Computed values

Task: estimate the DFT-PBEsol result for PdAg5 (Cmmm).
Answer: atomic volume 16.2 Å³/atom

Task: estimate the r2SCAN+D4 result for Cs2SrF4 (I4/mmm).
Answer: atomic volume 23.8 Å³/atom

Q: What does HSE06+D3(BJ) give for P8Te9 (R-3m)?
A: The theoretical VBM–CBM gap is 0.00 eV.

Q: What does optB86b-vdW give for UIr2Ge2 (I4/mmm) (+1% equibiaxial strain in (001)) (remark: not the ground state)?
A: The electronic DOS in a window of about ±0.2 eV centered on the Fermi energy is 1.590 states/eV per atom, the spin polarization near the Fermi level is 66.70 % and the maximum local spin moment is 2.022 μB.